Simulation summary

1. a-SiO<sub>2</sub> on a-InGaZnO<sub>4</sub>, O atom (bonded to 2 Zn at 1.98 to 2.00 Å and 2 In at 2.19 Å; 2.7 Å from the defect's centre; 6.4 Å into the amorphous InGaZnO4 from the interface) at interstitial O (charge -2; 4.4 Å into the amorphous InGaZnO4 from the interface) in a stack: PBEsol ΔSCF on HSE06 geometries (remark: atoms' shifts narrowly missed their lab check; one small model of the interface; atoms move off their sites) final-state (screening) part of the O 1s shift (relative to the mean line inside the amorphous InGaZnO4 without the defect) -0.02 eV
2. SiH<sub>3</sub> adsorbed on the CH<sub>3</sub>-precovered Si-terminated NiSi<sub>2</sub>(111) surface (5.2 CH<sub>3</sub>/nm²), 1.15 nm² surface supercell: r2SCAN+rVV10//rev-vdW-DF2 (remark: the same calculation in rev-vdW-DF2 missed its lab check on clean surfaces) formation energy (against SiH4(g) and H2(g)) -0.55 eV, change in adsorption energy from the clean surface (positive if weaker) 0.20 eV
3. beta-Ga<sub>2</sub>O<sub>3</sub>, In–vacancy complex (In<sub>Ga</sub>–v<sub>O</sub>), charge +1, spin 1/2, on the Ga site with 4 O at a mean 1.84 Å and the O site with 3 Ga at a mean 1.91 Å, about Cs symmetry, nucleus: O with 4 Ga at 1.92 to 2.08 Å, 3.99 Å from the atom with the most spin: r2SCAN on HSE06 geometries (remark: this charge is never the stable one; in a test radical the isotropic part was over 25% off the all-electron value) isotropic ¹⁷O hyperfine coupling a -23.0 MHz, axial ¹⁷O hyperfine coupling b (A∥ = a + 2b) -3.39 MHz
4. adsorbate-free Ru(0001), band of the antisymmetric Ru-O stretch of O bonded to C and three Ru (mixed with the skeletal bend at Ru bonded to O and 9 Ru; 2 modes per cell) at the reacting site before the step OMe* → O* + CH3* (earlier: OMe is adsorbed alone), 1.0 nm² supercell: PBEsol mean length of the stretching bonds 2.137 Å
5. monoclinic HfO<sub>2</sub>(001) hydroxylated to 7.6 bridged OH groups/nm², adsorbed product of the step O-H* + Si2Cl6 → O-Si(SiCl3)Cl2* + HCl (SiCl3 = trichlorosilyl), surface coverage 0.95 nm⁻²: r2SCAN on r2SCAN+rVV10 geometries (remark: the product may have lower forms) shift of the vacuum level by the adsorbate (relative to the adsorbate-free surface) 0.79 eV
6. bixbyite Y<sub>2</sub>O<sub>3</sub>, Ge–Ge complex (Ge<sub>Y</sub>–Ge<sub>Y</sub>), charge +1, spin 1/2, on the Y site with 6 O at a mean 2.28 Å and the Y site with 6 O at a mean 2.28 Å, about C1 symmetry, nucleus: Ge with 3 O at 1.82 to 1.89 Å, part of the defect and with the most spin: DD-PBE0 on HSE06 geometries (remark: this charge is never the stable one; the isotropic part lacks core polarization) isotropic ⁷³Ge hyperfine coupling a -803 MHz, axial ⁷³Ge hyperfine coupling b (A∥ = a + 2b) -17.1 MHz
7. zinc-blende GaAs (space group F-43m), Te on As's site next to a vacancy of Ga, charge -2, atom: Ga with 3 As at 2.44 to 2.45 Å and 1 Te at 2.63 Å, 2.6 Å from the defect: r²SCAN Bader charge of Ga (ground state) 0.63 e, change in the Bader charge of Ga (from the perfect crystal) -0.04 e
8. CH<sub>3</sub>N(CH)CH<sub>2</sub>(ads) → CH<sub>3</sub>N(CH)CH(ads) + H(ads) on RuAl(110) with mixed Al/Ru termination: optB88-vdW//rev-vdW-DF2 (remark: the same calculation in rev-vdW-DF2 missed its lab check) activation barrier from the adsorbed reactant 0.42 eV
9. non-crystalline Ga-Zn oxide of metal composition Ga:Zn = 2:1, Ga atom (neighbours O at 1.83, 1.85 and 1.94 Å; H at 1.58 Å; nearest metal Ga at 2.95 Å; 1.58 Å from the defect) at interstitial H (charge -1; as H on metal; nearest metals Ga at 1.6 Å, Zn at 2.1 Å, Zn at 2.8 Å, Ga at 2.9 Å and Zn at 3.5 Å): r²SCAN (remark: such values missed their lab check; a learned potential made the glass; usually not the lowest form at this charge; includes a lasting rearrangement of the glass; the sign means little, as η is near 1) quadrupole coupling C_Q of ⁷¹Ga 15.5 MHz, field-gradient asymmetry η 1
10. the reaction CCCHCCF* → CCCHCC* + F* on Al/Cu-terminated θ-CuAl2(101): r2SCAN+rVV10//rev-vdW-DF2 (remark: the same calculation in rev-vdW-DF2 missed its lab check) activation barrier from the adsorbed reactant 0.49 eV
11. hydroxylated α-Al2O3(0001), with 15.3 bridging OH per nm², reaction O-H* + SnMe(NMe2)3 → O-SnMe(NMe2)2* + HNMe2 (first ligand exchange), 1.37 nm² cell: HSE06-D3(BJ)//r2SCAN+rVV10 calculated gap of the thin slab with its surface states (before the step) 5.60 eV, highest occupied level of the slab (before the step, relative to vacuum) -6.36 eV, lowest unoccupied level of the slab (before the step, relative to vacuum) -0.76 eV, calculated gap of the thin slab with its surface states (at the transition state) 4.00 eV
12. single interstitial Ga atom in a-La<sub>2</sub>Si<sub>2</sub>O<sub>7</sub>, midgap Fermi level: PBEsol on r2SCAN geometries (remark: not checked against measurements; a learned potential made the glass) most stable charge state 3 e
13. amorphous Ga-Zn oxide (Ga:Zn = 5:1), Zn atom (bonded to 4 O and 1 H; to 4 O without the defect; 1.74 Å from the defect) at an O vacancy holding two H (charge 0; as two H on metals; the missing O was bonded to 3 Ga; nearest metals Ga at 1.8 Å, Ga at 2.1 Å, Ga at 2.2 Å, Ga at 3.1 Å and Zn at 3.4 Å): r²SCAN (remark: such values missed their lab check; a learned potential made the glass) quadrupole coupling C_Q of ⁶⁷Zn 17.8 MHz, field-gradient asymmetry η 0.35
14. Nb (space group Im-3m), H-N pair (interstitial H and interstitial N), 108-site supercell, 2.17 Å apart, sharing 3 host neighbours, H beside 4 Nb, N beside 6 Nb: RPBE on rescaled r2SCAN geometries (remark: not checked against measurements; the interaction reaches far, so further shells and periodic images may matter) binding energy (positive if they attract) -0.420 eV
15. cubic SrTiO<sub>3</sub> (Pm-3m) containing 6.2×10²⁰ cm⁻³ substitutional La on Sr sites (3.7% site fraction), neutral dopants on a regular lattice, r2SCAN cell of the dopant-free crystal, SOC off: TASK on r2SCAN geometries (remark: not checked against measurements; forms that distort the whole host were lower) band velocity relative to the undoped band's (corrected for the array's band folding, at the Fermi surface) 0.99, spectral weight kept by the unfolded band (at the Fermi surface) 100 %, share of the band on La (at the Fermi surface) 0.2 %, share of the band on the replaced atom before doping (at the Fermi surface) 0.1 %
16. non-crystalline In-Zn oxide of metal composition In:Zn = 1:1, O atom (bonded to 3 In and 1 Zn; 3.14 Å from the defect) at an O vacancy holding two H (charge +2; as one H on metal and a hydroxyl; the missing O was bonded to 2 In and 2 Zn; nearest metals Zn at 1.9 Å, In at 2.1 Å, Zn at 2.6 Å, In at 3.0 Å and In at 3.6 Å): HSE06 on r2SCAN geometries (remark: such values missed their lab check; a learned potential made the glass) quadrupole coupling C_Q of ¹⁷O -1.58 MHz
17. CuAu-I ordered InGaAs2 (space group P-4m2), Ta on Ga's site, an ordered alloy, in its lowest form at each charge: DD-r2SCAN (remark: not checked against measurements) lowest principal value of the elastic dipole (positive if it expands the crystal) (charge +2, Fermi level at the valence band top) 0.8 eV, middle principal value of the elastic dipole (positive if it expands the crystal) (charge +2, Fermi level at the valence band top) 6.9 eV, highest principal value of the elastic dipole (positive if it expands the crystal) (charge +2, Fermi level at the valence band top) 6.9 eV
18. F-43m ZnTe host with gallium incorporated at 1.56% of the zinc lattice positions (2.8×10²⁰ cm⁻³), ordered neutral dopants, r2SCAN+rVV10 lattice parameters of the pristine host, spin-orbit coupling neglected: TASK on r2SCAN geometries (remark: not checked against measurements) shift on doping of the lowest level into which the conduction band edge splits (minority spin) -0.416 eV, spectral weight of the lowest level into which the conduction band edge splits (minority spin) 16 %, shift on doping of the second-lowest level into which the conduction band edge splits (minority spin) 0.037 eV, spectral weight of the second-lowest level into which the conduction band edge splits (minority spin) 81 %
19. amorphous indium gallium zinc oxide with an atomic ratio of In:Ga:Zn = 1:4:1, O atom (neighbours Ga at 1.84 Å (which has 4 O), Ga at 1.87 Å (5 O), In at 2.19 Å (5 O)), undefected host, quenched structure no. 4, broadening width 1 eV, energies corrected to reproduce the experimental peak in ZnO: r2SCAN with a full core hole (remark: not checked against measurements; a learned potential made the glass) peak cross-section of the O K-edge absorption (1st of 3 peaks) 1.09 Mb, peak cross-section of the O K-edge absorption (2nd of 3 peaks) 0.81 Mb, peak cross-section of the O K-edge absorption (3rd of 3 peaks) 0.41 Mb
20. single Co adatom on Au(111) with both in-plane lattice constants reduced by 3%: r2SCAN+rVV10 distance to the nearest Au atom (at the easiest hop's saddle) 2.48 Å, height above the clean surface's outermost atom (at the easiest hop's saddle) 1.80 Å, Bader charge (at the easiest hop's saddle) 0.53 e, magnitude of its Hirshfeld spin moment (at the easiest hop's saddle) 2.20 μB
21. amorphous In-Ga oxide (In:Ga = 1:5), O atom (bonded to 3 Ga; to 1 In and 3 Ga without the defect; 2.79 Å from the defect) at an O vacancy holding two H (charge +2; as one H on metal and a hydroxyl; the missing O was bonded to 3 Ga; nearest metals Ga at 1.8 Å, Ga at 2.1 Å, Ga at 2.1 Å, Ga at 3.1 Å and Ga at 3.6 Å): r²SCAN (remark: not checked against measurements; a learned potential made the glass; without the cell's charged background, about 0.2 eV higher per unit of positive charge; with the core hole its sign may differ) initial-state O 1s binding-energy shift (relative to its element's mean in the defect-free film) 0.68 eV, initial-state O 1s binding-energy shift (relative to the same atom without the defect) 0.66 eV
22. GaN, Al–Be complex (Al<sub>Ga</sub>–Be<sub>Ga</sub>), total magnetization (μB): 1 for q = 0, 0 for q = -1: HSE06 + one-dimensional multiphonon theory (remark: from an extrapolated curve; other routes probably dominate; such values missed their lab check badly, and real capture can be far faster) direct multiphonon capture cross-section at 300 K (hole capture at charge -1) 8.3e-18 cm², direct multiphonon capture cross-section at 150 K (hole capture at charge -1) 5.5e-18 cm², direct multiphonon capture cross-section at 450 K (hole capture at charge -1) 1.1e-17 cm², direct multiphonon capture coefficient at 300 K (hole capture at charge -1) 8.3e-11 cm³/s, activation energy of the capture cross-section near 300 K (hole capture at charge -1) 0.02 eV
23. P on C's site near the interface of SiO2 on the polar faces of 4H-SiC, 1.2 Å into the 4H-SiC from interface 1, the Si face, (0001), of 4H-SiC against SiO2, at a site bonded to 4 Si: HSE06 (remark: one site in one model; shallow levels aren't counted) stable charge across the gap of 4H-SiC 1 e
24. Ge (Fd-3m) with O on 1.56% of the Ge sites (6.8×10²⁰ cm⁻³), periodic array of neutral dopants, at the undoped r2SCAN lattice, site symmetry mm2, no spin-orbit coupling, conduction band edge taken at L: TASK on r2SCAN geometries (remark: not checked against measurements; another form is close in energy, and other methods may prefer it; its carriers are neither clearly free nor bound) shift on doping of the lowest level into which the conduction band edge splits -0.185 eV, spectral weight of the lowest level into which the conduction band edge splits 16 %, shift on doping of the second-lowest level into which the conduction band edge splits -0.016 eV, spectral weight of the second-lowest level into which the conduction band edge splits 10 %, shift on doping of the third-lowest level into which the conduction band edge splits 0.076 eV, spectral weight of the third-lowest level into which the conduction band edge splits 24 %